Compound & Space group & System & Functional & Remark & Result \\
\hline
Co2PtAl & Pmmm & - & revPBE & - & density of electronic states g(E) within roughly 0.2 eV on either side of the Fermi level 1.178 states/eV per atom; mean Fermi speed 2.293 10⁵ m/s; spin polarization P close to the Fermi level -66.95 %; largest on-site spin moment 1.229 Bohr magnetons \\
thorium silicide ThSi$_{2}$ & No. 141 & (110) face, thickness t = 5.8 Å & r2SCAN+SOC & - & density of electronic states g(E) within roughly 0.2 eV on either side of the Fermi level 0.531 states/eV per atom \\
rhombohedral Sb & No. 166 & - & PBEsol & doubtful & density of electronic states g(E) within roughly 0.2 eV on either side of the Fermi level 0.064 states/eV per atom \\
Pd-Fe compound PdFe$_{3}$ & No. 225 & (110) face, thickness t = 8.3 Å & rVV10 & - & density of electronic states g(E) within roughly 0.2 eV on either side of the Fermi level 1.008 states/eV per atom; spin polarization P close to the Fermi level -62.67 %; largest on-site spin moment 2.906 Bohr magnetons \\
alpha-WSi$_{2}$ & - & (001) face, thickness t = 7.8 Å & PBE & - & density of electronic states g(E) within roughly 0.2 eV on either side of the Fermi level 0.604 states/eV per atom \\
CeCo2Si2 & #139 & (100) surface, 5.8 Å film & PBEsol & doubtful & density of electronic states g(E) within roughly 0.2 eV on either side of the Fermi level 1.760 states/eV per atom \\
Ba-Sr compound BaSr & No. 65 & (010) face, thickness t = 13.4 Å & PBEsol & - & density of electronic states g(E) within roughly 0.2 eV on either side of the Fermi level 1.188 states/eV per atom \\
hafnium tungsten oxide HfWO$_{4}$ & No. 65 & (010) face, thickness t = 13.9 Å & WC & - & density of electronic states g(E) within roughly 0.2 eV on either side of the Fermi level 0.630 states/eV per atom \\
vanadium phosphide VP & - & film, in (10-10) orientation,, ~8 Å thick & PBE & - & density of electronic states g(E) within roughly 0.2 eV on either side of the Fermi level 0.921 states/eV per atom \\
tin copper oxide SnCuO$_{2}$ & No. 99 & freestanding sheet, 3 ML & PBE+D3(BJ) & doubtful & density of electronic states g(E) within roughly 0.2 eV on either side of the Fermi level 0.349 states/eV per atom \\
MoWGe$_{2}$Si$_{2}$ & - & film, in (100) orientation,, ≈8-Å-thick layer with the outermost Ge substituted by V, indices in the ordered crystal's lattice basis & LDA & - & density of electronic states g(E) within roughly 0.2 eV on either side of the Fermi level 0.811 states/eV per atom; spin polarization P close to the Fermi level 18.09 %; largest on-site spin moment 0.882 Bohr magnetons \\
AuSn2 & Fm-3m & (111) surface, 11.6 Å film & WC & - & density of electronic states g(E) within roughly 0.2 eV on either side of the Fermi level 0.419 states/eV per atom \\
strontium platinum silver arsenide Sr$_{2}$PtAgAs$_{2}$ & No. 187 & (11-20) face, thickness t = 6.5 Å & PBEsol & - & density of electronic states g(E) within roughly 0.2 eV on either side of the Fermi level 0.753 states/eV per atom \\
tantalum molybdenum sulfide TaMoS$_{4}$ & No. 6 & - & LDA & - & density of electronic states g(E) within roughly 0.2 eV on either side of the Fermi level 0.449 states/eV per atom \\
Ag-Cu-Al compound AgCuAl$_{3}$ & No. 156 & (11-20) face, thickness t = 8.4 Å & r2SCAN & - & density of electronic states g(E) within roughly 0.2 eV on either side of the Fermi level 0.289 states/eV per atom \\
2H-TaS2 & P63/mmc & - & rev-vdW-DF2 & - & density of electronic states g(E) within roughly 0.2 eV on either side of the Fermi level 0.755 states/eV per atom \\